Simulation summary

With HSE06, we obtain for orthorhombic ordered CdS0.25Te0.75 (No. 25) a calculated width of the largest electronic gap close to EF of 1.380 eV and a calculated energy separation between the highest filled and lowest empty states of 1.380 eV. With HSE06, we obtain for orthorhombic Ba3 N3 Ta1 (No. 63) an E_form of -0.86 eV/atom. With HSE06, we obtain for a neutral Yb vacancy in YbCu4In (F-43m) (24-atom cell, from the pure elements) (remark: doubtful: it includes the strain energy of another functional's geometry) a formation enthalpy of 1.91 eV. With PBEsol, we obtain for a (100) film of TiCo4Ge6 (about 9 Å thick (on the ordered crystal's own axes), with Ir for the outermost Co) an E_vac − EF of 4.88 eV. With HSE06, we obtain for tetragonal Ba1 Pt2 Zn4 (No. 136) a density of states within about 0.4 eV of the Fermi energy of 0.238 states/eV per atom. Calculations on Co incorporated on the Ru sublattice (Co_Ru) in hexagonal Ga3 Mg3 Ru2 (No. 189) (1 of 6 replaced) with rev-vdW-DF2 (remark: doubtful: it includes the strain energy of another functional's geometry) yield an energy of substitution of 0.30 eV. With LDA, we obtain for a neutral In vacancy in MgIn2Se4 (Fd-3m) (28-atom cell, from the pure elements) (remark: doubtful: it includes the strain energy of another functional's geometry) a formation enthalpy of 4.72 eV. With r²SCAN, we obtain for a neutral In monovacancy (V_In) (site 3 of 4) in rhombohedral Al1 As7 Ga2 In4 (No. 160) (supercell of 56 atoms) a calculated energy separation between the highest filled and lowest empty states of 0.000 eV. With r²SCAN+D4, we obtain for a (010)-oriented monoclinic Ca5 Mg1 S6 surface (No. 12) (t_film = 11.8 Å) an IP of 4.55 eV. With PBEsol, we obtain for a neutral Ru vacancy in Ba3RuN3 (P63/m) (28-atom cell) a density of states within about 0.4 eV of the Fermi energy of 0.690 states/eV per atom. With PBEsol+DMFT, we obtain for Cu incorporated on the Ti sublattice (Cu_Ti) in karrooite (MgTi2O5) (No. 63) (25% Cu-doped) a long-time d-shell moment in the paramagnet (maximum over sites) of 0.107 Bohr magnetons and a maximum short-time (τ = 0) d-shell moment of 0.937 Bohr magnetons. With PET-OMAD-S (machine-learned potential), we obtain for monoclinic Ag4 Ge1 S6 Si1 (No. 8) a vt (polycrystal) of 1.818 km s⁻¹ and an elastic Debye temperature θD of 221.2 K. Calculations on the (100) surface of SrScSn (P4/nmm) (7.2 Å film) with r²SCAN yield a surface formation energy of 0.91 J/m². With MACE-MPA-0 (machine-learned potential), we obtain for tetragonal ordered La4As2.5P0.5 (No. 82) a bulk modulus K of 55 GPa. With MS0, we obtain for monoclinic Al4 As2 Cd1 P2 S1 (No. 6) a hole conductivity effective mass (directional harmonic mean) of 0.405 m_e and an optical transition energy (median) of 5.441 eV. With MS2, we obtain for cubic Co1 Ir3 Nb4 Pb4 (No. 215) a calculated bandgap of 0.98 eV. With r²SCAN+rVV10, we obtain for a two-dimensional structure of F12 Mn1 Ta2 an electron affinity of 3.93 eV. Calculations on a neutral Li monovacancy (V_Li) (next to 3 Li and 3 N) in trigonal Cl3 Li6 N1 (No. 164) (supercell of 40 atoms) with AM05 yield a net spin magnetisation per cell of 1.003 Bohr magnetons and a largest local spin magnetic moment μ_spin of 0.262 Bohr magnetons. With r²SCAN, we obtain for substitutional Br (Br_Si) in Si (1 of 54 replaced) a calculated energy separation between the highest filled and lowest empty states of 0.000 eV. Calculations on P substituting for N in LaIrSiN (P4/nmm) (1 in 8) with HSE06 yield an energy of substitution of 0.93 eV. Calculations on rhombohedral C7 Hf3 Ta4 (No. 166) with r²SCAN+SOC yield a density of states within about 0.4 eV of the Fermi energy of 0.234 states/eV per atom. Calculations on Te incorporated on the Cl sublattice (Te_Cl) in tetragonal Cl2 Cu1 O2 Sr2 (No. 139) (1 of 10 replaced) with r²SCAN+SOC (remark: doubtful: it includes the strain energy of another functional's geometry) yield an energy of substitution of 3.86 eV. Calculations on As incorporated on the P sublattice (As_P) in cristobalite-type PNO (No. 24) (1 of 12 replaced) with HSE06 (remark: doubtful: two programs disagree under PBEsol) yield an energy of substitution of 3.31 eV. With GFN1-xTB (tight binding), we obtain for trigonal Mo1 S8 Ti1 W2 (No. 156) (remark: doubtful: it relaxed to a cell whose proportions differ from the given one's by over 8%) a density of states within about 0.4 eV of the Fermi energy of 0.268 states/eV per atom. Calculations on rhombohedral As1 Sn1 (No. 160) with rMS-RPBEl (remark: doubtful: it includes the strain energy of another functional's geometry) yield an E_form of -0.03 eV/atom. With r²SCAN, we obtain for Nb6Zn7 (R-3m) a density of states within about 0.4 eV of the Fermi energy of 0.608 states/eV per atom. With PBEsol, we obtain for a (11-20) film of Sc4Pt2CuZn (about 9 Å thick ({110} on the underlying cubic axes), with Fe for the outermost Cu) a calculated bandgap of 0.00 eV. With SCAN, we obtain for the (010) surface of MgHgZnS3 (Imm2) (8.0 Å film) an electron affinity of 4.17 eV. Calculations on a (11-20)-cut slab of Cd1 In1 P1 Se1 (thickness: approx. 8 Å, indexing: ordered cell, substitution: As for outermost P) with HISS yield an IP of 6.08 eV. With HSE06+D3, we obtain for orthorhombic ordered Bi2Te0.5S2.5 (No. 31) a calculated bandgap of 1.72 eV. Calculations on monoclinic Cu1 S4 Sr1 Ta1 (No. 11) with PBEsol yield a lowest zone-center optical phonon frequency (negative if imaginary) of -34.22 cm-1. Calculations on Zr substituting for Ta in L12 TaRh3 (Pm-3m) (1 in 8) with PBEsol yield an energy of substitution of -0.42 eV.